Simulation summary

Interstitial Ir in HfB2 (P6/mmm) was studied in PBEsol on r²SCAN geometries (remark: not checked against measurements; may not be converged with the cell's size; it pushes an atom of B off its site), where its solution energy (against bulk Ir) equals 8.79 eV.

Within RPBE on r²SCAN geometries, Mg_Al in tetragonal niobium trialuminide (I4/mmm, tetragonal) (most stable of the symmetry-inequivalent sites, chemical-potential limits from the pure elements or the onset of spontaneous vacancies, other compounds neglected) (remark: not checked against measurements) is found to have a solution energy (Nb-rich, Mg from bulk Mg) of 0.27 eV and a solution energy (Al-rich, Mg from bulk Mg) of 0.83 eV.

Rh_C in cubic titanium carbide (Fm-3m, cubic) was studied in RPBE on r²SCAN geometries (remark: not checked against measurements), where its solution energy (against bulk Rh and diamond) equals 4.76 eV.

Fe_i in hexagonal niobium disilicide (P6222, hexagonal) was studied in r2SCAN (remark: not checked against measurements), where its solution energy (against bulk Fe) equals 1.81 eV.

Bi_Si in hexagonal pentatitanium trisilicide (P63/mcm, hexagonal) (chemical-potential range limited by precipitation of the pure elements or by vacancies forming spontaneously, without other compounds as competing phases) was studied in r2SCAN (remark: not checked against measurements), where its solution energy (Ti-rich, Bi from bulk Bi) equals 0.10 eV and its solution energy (Si-rich, Bi from bulk Bi) equals 2.27 eV.

Co interstitial in a-MgSiO3 (total charge +1, E_F halfway between the band edges, sample mean over cells with the metal at each cell's lowest-energy site) was studied in r2SCAN (remark: not checked against measurements; a learned potential made the glass; the glass settled further in some cells), where its solution energy (against bulk Co) equals 1.36 eV and its solution energy (against a free Co atom) equals -3.27 eV.

Within RPBE on r²SCAN geometries, interstitial Nb in TiTaN2 (I41/amd) (an ordered alloy) (remark: not checked against measurements; it pushes an atom of Ti off its site) is found to have a solution energy (against bulk Nb) of 7.92 eV.

The bound I–vacancy pair, with the vacancy on the Al site, in cubic nickel monoaluminide (Pm-3m, cubic) (I coordinated by 8 Ni and 6 Al, vacancy formation energy included, I from HI releasing H2, removed Al referenced to elemental Al) was studied in RPBE on rescaled r²SCAN geometries (remark: not checked against measurements), where its solution energy (without zero-point energy) equals 4.96 eV and its solution energy (with zero-point energy from r2SCAN) equals 4.98 eV.

Within r2SCAN, a vanadium atom occupying an Al lattice site in cubic Al1 Ir1 (Pm-3m, cubic) (remark: not checked against measurements; the ideal crystal is unstable in this method) is found to have a solution energy (against bulk V and bulk Al) of 1.26 eV.

S trapped at a vacancy of Rh in RhSi (Pnma) (S next to 4 Si and 1 Rh, including the vacancy's formation, S taken from H2S with release of H2, removed Rh referred to the pure element) was studied in PBEsol on rescaled r²SCAN geometries (remark: not checked against measurements), where its solution energy (without zero-point energy) equals 3.18 eV and its solution energy (with zero-point energy from r2SCAN) equals 3.10 eV.

Within r²SCAN+rVV10 on r²SCAN geometries, an extra Y atom in FSG dielectric (SiOF) (7% F) (total charge +1, E_F halfway between the band edges, sample mean over cells with the metal at each cell's lowest-energy site) (remark: not checked against measurements; the glass is a bond-switching model) is found to have a solution energy (against bulk Y) of -1.48 eV and a solution energy (against a free Y atom) of -5.82 eV.

F trapped at a vacancy of B in NbB2 (P6/mmm) (F next to 1 B, including the vacancy's formation, F taken from F2 gas, removed B referred to the pure element) was studied in PBEsol on rescaled r²SCAN geometries (remark: not checked against measurements; the real crystal is probably full of vacancies, unlike this ideal one), where its solution energy (without zero-point energy) equals 1.65 eV and its solution energy (with zero-point energy from r2SCAN) equals 1.70 eV.

Within r2SCAN, K_Sc in cubic scandium trialuminide (Pm-3m, cubic) (remark: not checked against measurements) is found to have a solution energy (against bulk K and bulk Sc) of 4.21 eV.

Within PBEsol on r²SCAN geometries, Ru interstitial in a-GeO2 (total charge +2, E_F halfway between the band edges, sample mean over cells with the metal at each cell's lowest-energy site) (remark: not checked against measurements; a learned potential made the glass; this method may prefer other sites) is found to have a solution energy (against bulk Ru) of 3.33 eV and a solution energy (against a free Ru atom) of -4.44 eV.

Os_i in cubic zirconium carbide (Fm-3m, cubic) was studied in PBEsol on r²SCAN geometries (remark: not checked against measurements), where its solution energy (against bulk Os) equals 8.47 eV.

In interstitial in a-TaB2 (atom relaxed after insertion at the largest voids, unweighted mean over sites) was studied in PBEsol on r²SCAN geometries (remark: not checked against measurements; a learned potential made the glass), where its solution energy (against bulk In) equals 3.38 eV.

Within r²SCAN+rVV10 on r²SCAN geometries, densified a-SiO2 with one extra Ga atom (in the 0 charge state, mean over the most stable site of each cell) (remark: not checked against measurements; the glass is a bond-switching model) is found to have a solution energy (against bulk Ga) of 2.39 eV and a solution energy (against a free Ga atom) of -0.64 eV.

Within r²SCAN+rVV10 on r²SCAN geometries, an extra Rh atom in amorphous AlN (charge +2, Fermi level at mid-gap, mean over cells' lowest sites) (remark: not checked against measurements; a learned potential made the glass; charge or spin leaves the guest in some cells) is found to have a solution energy (against bulk Rh) of 3.38 eV and a solution energy (against a free Rh atom) of -2.41 eV.

Within PBEsol on r²SCAN geometries, Pd_Si in cubic trimolybdenum silicide (Pm-3n, cubic) (remark: not checked against measurements) is found to have a solution energy (against bulk Pd and bulk Si) of 1.53 eV.

Hf_Ti in hexagonal Al1 N1 Ti2 (P63/mmc, hexagonal) was studied in r2SCAN (remark: not checked against measurements), where its solution energy (against bulk Hf and bulk Ti) equals 0.49 eV.

Within r2SCAN, Os_N in tetragonal N3 Nb4 (I4/mmm, tetragonal) (most stable of the symmetry-inequivalent sites, chemical-potential limits from the pure elements or the onset of spontaneous vacancies, other compounds neglected) (remark: not checked against measurements) is found to have a solution energy (Nb-rich, Os from bulk Os) of 5.78 eV and a solution energy (N-rich, Os from bulk Os) of 7.95 eV.

Within DD-PBE0 on r²SCAN geometries, Rh interstitial in a-GeSe (total charge -1, E_F halfway between the band edges, sample mean over cells with the metal at each cell's lowest-energy site) (remark: not checked against measurements; a learned potential made the glass; charge or spin leaves the guest in some cells) is found to have a solution energy (against a free Rh atom) of -5.91 eV.

Within optB86b-vdW on r²SCAN geometries, La on Ni's site in Ni2Si (Pnma) (the lowest of the inequivalent sites) (remark: not checked against measurements) is found to have a solution energy (against bulk La and bulk Ni) of 3.96 eV.

Within r2SCAN, Ca interstitial in a-Ta3N5 (total charge +2, E_F halfway between the band edges, sample mean over cells with the metal at each cell's lowest-energy site) (remark: not checked against measurements; a learned potential made the glass) is found to have a solution energy (against bulk Ca) of -5.03 eV and a solution energy (against a free Ca atom) of -7.14 eV.